DFT results

Compound; System; Functional; Remark; Bader charge of the attacked Ta [e]; Bader charge of the leaving N [e]
vitreous Ta3N5; reaction Ta-N + H2 → Ta-H + H-N of one molecule with one Ta-N bond, bare site, one typical 2.18 Å bond, target Ta with 6 N neighbors, leaving N with 3 Ta neighbors, angles to the bond 92° and 95°; r2SCAN+rVV10; a learned potential made the glass; 2.54; -1.46